We ran r2SCAN on AgAl2Cu2 (P4/m) and found that its electronic density of states near the Fermi level (within about 0.4 eV) is 0.191 states/eV per atom.
When Hf3Zr2ScCoBi2 (Ama2) is calculated with HSE06, the electronic density of states near the Fermi level (within about 0.4 eV) is 0.611 states/eV per atom and the mixing energy relative to Hf4Zr2CoBi2 and Zr2Sc4CoBi2 in the Amm2 structure is 23.98 meV per atom.
When Sr2AlGeP (P21/m) is calculated with PBEsol, the B0 is 35 GPa.
When B4PAs2Sb (Cm) is calculated with PBEsol, the hole conductivity effective mass (directional harmonic mean) is 0.250 m0, the Voigt–Reuss–Hill shear modulus is 121.5 GPa, the Hill-averaged Young's modulus is 280.9 GPa, the Poisson's ratio (Hill) is 0.156 and the estimated Vickers hardness (empirical correlation) is 18.35 GPa.
We ran MS1 on a (100)-oriented surface of CdHg2S3 (Cmc21) (6.2 Å thick) (remark: doubtful: it includes the strain energy of another functional's geometry) and found that its surface formation energy is 0.14 J m⁻².
When Ru substituting for Si in cubic CaSiO3 perovskite (Pm-3m) (1 in 7) is calculated with r2SCAN, the net spin magnetic moment per cell is 2 μB and the maximum site-projected spin moment is 1.140 μB.
We ran r2SCAN+D3(BJ) on Sc2GaSn3 (I41/amd) and found that its electronic density of states near the Fermi level (within about 0.4 eV) is 0.440 states/eV per atom.
We ran HSE06 on a (11-20)-oriented surface of In4GaAs3Sb2 (R3m) (8.7 Å thick) and found that its valence band maximum below the vacuum level is 5.11 eV.
When a (100)-oriented surface of NiBi4 (P4/nbm) (9.7 Å thick) is calculated with LDA (remark: doubtful: it includes the strain energy of another functional's geometry), the surface formation energy is 0.53 J m⁻².
When GaAl3SbPAs2 (Amm2) is calculated with HSE06, the cell volume per atom is 23.8 Å3/atom.
When a (110)-oriented surface of Sc2RuSn (P4/mmm) (6.8 Å thick) is calculated with MACE-MPA-0 (machine-learned potential), the surface formation energy is 1.22 J m⁻².
We ran PET-OMat-S (machine-learned potential) on ScInZnSe3 (P21/m) and found that its cell volume per atom is 26.4 Å3/atom.
When CaCuBi (P4/nmm) is calculated with SevenNet-l3i5 (machine-learned potential), the formation enthalpy is -0.49 eV/atom.
We ran HSE06 on a neutral tantalum-on-molybdenum antisite defect (Ta_Mo) (site 2 of 5) in TaWMo14 (P4/mmm) (32-atom supercell, referenced to the pure elements) (remark: doubtful: it includes the strain energy of another functional's geometry) and found that its energy of formation is -0.68 eV.
We ran BLYP on MoWIn2O8 (P-1) (remark: doubtful: it includes the strain energy of another functional's geometry) and found that its mixing energy relative to WInO4 and MoInO4 in the P21/c structure is -14.10 meV per atom.
When a (10-10)-oriented surface of Ca2Pd6As3 (P-62m) (12.6 Å thick) is calculated with r2SCAN+SOC, the calculated Eg is 0.00 eV.
We ran r2SCAN on a (001)-oriented surface of MgIr2O6 (P42/mnm) (13.9 Å thick) and found that its electronic density of states near the Fermi level (within about 0.2 eV) is 0.552 states/eV per atom.
We ran PBEsol on zirconium replacing niobium (Zr_Nb) in TiNbCo4Al2 (P-4m2) (1-in-4 replacement) and found that its electronic density of states near the Fermi level (within about 0.4 eV) is 0.799 states/eV per atom.
When Ta4C2SiGe (P-6m2) is calculated with r2SCAN, the electronic density of states near the Fermi level (within about 0.4 eV) is 0.319 states/eV per atom.
We ran r2SCAN+D3(BJ)-ATM on Zr6Si2O15F (P1) (dopants on nearby sites) (remark: doubtful) and found that its net spin magnetic moment per cell is 0.001 μB and its pair interaction energy E_int (negative values indicate attraction) is 0.053 eV.
When a neutral palladium-on-indium antisite defect (Pd_In) (8-fold site) in MgPd4In3 (I4/mmm) (32-atom supercell, referenced to the pure elements) is calculated with r2SCAN, the energy of formation is 0.79 eV.
We ran LDA on iridium replacing silicon (Ir_Si) in fluorite-type cobalt disilicide (1-in-32 replacement) and found that its electronic density of states near the Fermi level (within about 0.4 eV) is 0.358 states/eV per atom.
We ran HSE06 on Mg3Pd4Al2 (P-3m1) (remark: doubtful: it includes the strain energy of another functional's geometry) and found that its formation enthalpy is -0.86 eV/atom.
We ran HSE06 on yttrium replacing vanadium (Y_V) in ilmenite-type CuVO3 (R-3) (1-in-8 replacement) (remark: doubtful: it includes the strain energy of another functional's geometry) and found that its energy of substitution is -1.65 eV.
When a neutral cobalt-on-tellurium antisite defect (Co_Te) in CoTeBr (C2/m) (36 atoms/cell) is calculated with rVV10, the net spin magnetic moment per cell is 3 μB and the maximum site-projected spin moment is 1.862 μB.
We ran PBEsol on a neutral vanadium vacancy (Vac_V) in NbVF6 (Fm-3m) (32-atom supercell, referenced to the pure elements) (remark: not the ground state) and found that its energy of formation is -0.44 eV.
We ran r2SCAN on a neutral selenium-on-boron antisite defect (Se_B) in K2B2Se7 (P-1) (44 atoms/cell) and found that its net spin magnetic moment per cell is 1 μB and its maximum site-projected spin moment is 0.298 μB.
Measurements on MgO (Fm-3m) find an ionisation energy of 6.7 eV (MIES). We ran HSE03 on a (11-20)-oriented surface of magnesium oxide (P63mc) (8.1 Å thick) and found that its valence band maximum below the vacuum level is 6.34 eV.
We ran PBEsol on germanium replacing silicon (Ge_Si) (next to 1 Si, 5 Ti and 3 Zr) in Zr2Ti3Si4 (P21/c) (1-in-16 replacement) and found that its energy of substitution is 0.25 eV.
We ran rVV10 on a sheet of SbS2 (C2/m) (4 layers) and found that its electron affinity χ is 3.97 eV.
When a (11-20)-oriented surface of Hg2ZnTe3 (P3m1) (6.7 Å thick) is calculated with r2SCAN, the surface formation energy is 0.19 J m⁻².
We ran PBEsol on rhodium replacing germanium (Rh_Ge) in kesterite-type copper zinc germanium sulfide (1-in-4 replacement) and found that its net spin magnetic moment per cell is 1 μB and its maximum site-projected spin moment is 0.441 μB.